First-principles data

compound	symmetry	theory	result	expt.
As$_{2}$KO$_{8}$Sb	C2/m	DFT (r2SCAN)	D$_{calc}$ 4.00 g cm⁻³; formation energy with respect to competing phases -9 meV/atom; energy of cohesion 4.13 eV atom⁻¹	-
LiO$_{4}$Rb$_{4}$Tl	I222	DFT (r2SCAN)	D$_{calc}$ 5.10 g cm⁻³; formation energy with respect to competing phases 45 meV/atom; energy of cohesion 3.08 eV atom⁻¹	-
spinel O$_{4}$V$_{2}$Zn	-	DFT (PBE)	D$_{calc}$ 5.15 g cm⁻³; formation energy with respect to competing phases -7 meV/atom; energy of cohesion 5.53 eV atom⁻¹	density = 5.16 g/cm³ (spinel, X-ray density)
Cu$_{3}$Mg$_{2}$O$_{6}$Sb	C2/m	DFT (r2SCAN)	D$_{calc}$ 5.34 g cm⁻³; energy of cohesion 4.59 eV atom⁻¹	-
CsKS$_{4}$V$_{2}$	I-4	DFT (PBE)	D$_{calc}$ 2.91 g cm⁻³; formation energy with respect to competing phases 139 meV/atom; energy of cohesion 4.07 eV atom⁻¹; DOS(E$_{F}$) 0.42 per eV per atom	-
Ba4Cu3ReO12	R-3m	DFT (r2SCAN)	D$_{calc}$ 6.95 g cm⁻³; formation energy with respect to competing phases 52 meV/atom; energy of cohesion 5.02 eV atom⁻¹	-
Y2Ni7	R-3m	DFT (r2SCAN)	D$_{calc}$ 7.86 g cm⁻³; formation energy with respect to competing phases -2 meV/atom; energy of cohesion 4.87 eV atom⁻¹; DOS(E$_{F}$) 0.76 per eV per atom	-
Fe$_{6}$GaZn	Fm-3m	DFT (r2SCAN)	D$_{calc}$ 8.10 g cm⁻³; formation energy with respect to competing phases 13 meV/atom; energy of cohesion 4.10 eV atom⁻¹; DOS(E$_{F}$) 0.42 per eV per atom	-
LuNaO$_{2}$	Fd-3m	r2SCAN+rVV10	D$_{calc}$ 7.44 g cm⁻³; formation energy with respect to competing phases 6 meV/atom; energy of cohesion 5.96 eV atom⁻¹	-
ullmannite-type PdSbS	P213	DFT (PBE)	D$_{calc}$ 7.01 g cm⁻³; formation energy with respect to competing phases -35 meV/atom; energy of cohesion 3.55 eV atom⁻¹; DOS(E$_{F}$) 0.42 per eV per atom	-
Chevrel phase EuMo$_{6}$S$_{8}$	-	DFT (PBE)	D$_{calc}$ 5.79 g cm⁻³; formation energy with respect to competing phases -8 meV/atom; energy of cohesion 5.21 eV atom⁻¹; DOS(E$_{F}$) 0.83 per eV per atom	-
F$_{6}$NaV$_{2}$	P312	r2SCAN+U	D$_{calc}$ 3.71 g cm⁻³	-
PbFCl-type gadolinium oxybromide	P4/nmm	DFT (PBE)	D$_{calc}$ 5.90 g cm⁻³; formation energy with respect to competing phases -87 meV/atom; energy of cohesion 5.63 eV atom⁻¹	-
CuAu-ordered copper aluminum diselenide	P-4m2	DFT (r2SCAN)	D$_{calc}$ 4.78 g cm⁻³; formation energy with respect to competing phases 12 meV/atom; energy of cohesion 3.88 eV atom⁻¹	CuAlSe2 (chalcopyrite, I-42d): density = 4.7 g/cm³
beta-Cl$_{3}$CrRb	-	DFT (PBE)	D$_{calc}$ 2.88 g cm⁻³; formation energy with respect to competing phases 63 meV/atom; energy of cohesion 3.25 eV atom⁻¹	-
KRh2Zn2B	P4/mmm	DFT (r2SCAN)	D$_{calc}$ 6.32 g cm⁻³; formation energy with respect to competing phases 110 meV/atom; energy of cohesion 3.74 eV atom⁻¹; DOS(E$_{F}$) 0.14 per eV per atom	-
AlCuTa	Cmcm	DFT (r2SCAN)	D$_{calc}$ 10.50 g cm⁻³; energy of cohesion 5.48 eV atom⁻¹; DOS(E$_{F}$) 0.40 per eV per atom	-
B$_{6}$HfZr$_{2}$	P6/mmm	DFT (r2SCAN)	D$_{calc}$ 7.74 g cm⁻³; formation energy with respect to competing phases 1 meV/atom; energy of cohesion 7.16 eV atom⁻¹; DOS(E$_{F}$) 0.08 per eV per atom	-
Bi$_{2}$La	Cmcm	r2SCAN+rVV10	D$_{calc}$ 9.68 g cm⁻³; formation energy with respect to competing phases -6 meV/atom; energy of cohesion 3.98 eV atom⁻¹; DOS(E$_{F}$) 0.43 per eV per atom	-
AuCsO	I4/mmm	DFT (r2SCAN)	D$_{calc}$ 7.09 g cm⁻³; formation energy with respect to competing phases -81 meV/atom; energy of cohesion 3.26 eV atom⁻¹	AuCsO (tetragonal, KAgO type, I-4): density = 7.26 g/cm³ (directly measured density)
Pm2O3	R-3c	DFT (r2SCAN)	D$_{calc}$ 6.93 g cm⁻³; formation energy with respect to competing phases 49 meV/atom	Pm2O3 (phase not stated): density = 7.3 g/cm³
Nb$_{3}$S$_{4}$	P6$_{3}$/m	DFT (r2SCAN)	D$_{calc}$ 4.95 g cm⁻³; formation energy with respect to competing phases -65 meV/atom; energy of cohesion 5.75 eV atom⁻¹; DOS(E$_{F}$) 0.48 per eV per atom	-
H$_{12}$Li$_{4}$Ni$_{3}$	Im-3m	DFT (r2SCAN)	D$_{calc}$ 2.73 g cm⁻³; formation energy with respect to competing phases 17 meV/atom; energy of cohesion 2.80 eV atom⁻¹; DOS(E$_{F}$) 0.09 per eV per atom	-
Ga$_{4}$Nb	Cm	DFT (r2SCAN)	D$_{calc}$ 7.24 g cm⁻³; formation energy with respect to competing phases 106 meV/atom; energy of cohesion 3.73 eV atom⁻¹; DOS(E$_{F}$) 0.39 per eV per atom	-